Computed values

## BAlP$_2$ (R3m, #160)
DFT (LDA) results
electron effective mass: 0.32 m_0

## Ga$_2$AlN$_3$ (gallium aluminum nitride) (I$\bar{4}$m2, #119)
TASK results
electron effective mass: 0.24 m_0

## BeTe (F-43m), +2% uniaxial strain along [111]
DFT (PBEsol) results
electron effective mass: 0.34 m_0

## SrSe (strontium selenide) (Fm$\bar{3}$m, #225), constrained to the CaSe lattice
DFT (LDA) results
electron effective mass: 0.29 m_0

## rock-salt SrTe (Fm-3m), +1.2% biaxial strain in the (110) plane
WC results
remark: doubtful
electron effective mass: 0.34 m_0

## Na$_8$SO$_3$ (Pm$\bar{3}$m, #221)
DFT (PBE) results
electron effective mass: 0.31 m_0

## zinc-blende ZnS, biaxial ε$_∥$ = -0.8%, (001) plane
DFT (PBEsol) results
electron effective mass: 0.17 m_0
measured: unstrained ZnS (cubic, F-43m): electron mass 0.34 m_e

## InGaAlP$_3$ (indium gallium aluminum phosphide) (P3m1, #156), ε_[0001] = +0.8%, uniaxial
DFT (LDA) results
electron effective mass: 0.12 m_0

## GaAl$_2$P$_2$As (P3m1, #156), +3% biaxial strain parallel to (0001), zero out-of-plane strain
GLLB-SC results
electron effective mass: 0.16 m_0

## ordered In$_{0.5}$Al$_{0.5}$P (P$\bar{4}$m2, #115), constrained to the GaAlP$_2$ lattice
optB88-vdW results
electron effective mass: 0.33 m_0

## wurtzite BP, at 8 GPa
DFT (r2SCAN) results
electron effective mass: 0.33 m_0
measured: BP (zincblende, F-43m) at ambient pressure: electron mass 0.67 m_e (300 K)

## rutile SnO2 (P42/mnm), at 3 GPa
DFT (PBEsol) results
electron effective mass: 0.19 m_0
measured: SnO2 (P42/mnm) at ambient pressure: electron mass 0.3 m_e (density-of-states)

## 2H-AlN, biaxial ε$_∥$ = -0.75%, (0001) plane
DFT (LDA) results
electron effective mass: 0.32 m_0

## Hf3TiNi4Sn4 (P-43m)
DFT (PBEsol) results
electron effective mass: 0.55 m_0

## BaCO3 (R3m), +4.5% uniaxial strain along [0001]
PBE+D3(BJ) results
electron effective mass: 0.85 m_0

## HfSiC2 (P3m1), -1.6% biaxial strain in the (0001) plane
DFT (PBEsol) results
remark: doubtful
electron effective mass: 0.37 m_0

## half-Heusler TiNiSi
DFT (PBEsol) results
electron effective mass: 0.85 m_0

## ZB InP, biaxial ε$_∥$ = -1.5%, (001) plane
GLLB-SC results
electron effective mass: 0.09 m_0
measured: unstrained InP (zincblende, F-43m): electron mass 0.077 m_e (300 K)

## K$_2$Te (potassium telluride) (Fm$\bar{3}$m, #225), ε_[001] = -1%, uniaxial
DFT (PBEsol) results
electron effective mass: 0.29 m_0

## zinc-blende AlP (F-43m), -1% biaxial strain in the (001) plane
PBE+D3 results
electron effective mass: 0.33 m_0

## SrMoSe$_4$ (strontium molybdenum selenide) (I4$_1$/a, #88)
DFT (r2SCAN) results
electron effective mass: 0.80 m_0

## SnZnS2 (P-4m2)
DFT (r2SCAN) results
remark: doubtful: the gap is so narrow that the bands may be inverted
electron effective mass: 0.35 m_0

## YScIn$_2$N$_4$ (yttrium scandium indium nitride) (P4mm, #99)
DFT (LDA) results
electron effective mass: 0.27 m_0

## Cd2ZnSe3 (I-4m2)
DFT (LDA) results
electron effective mass: 0.06 m_0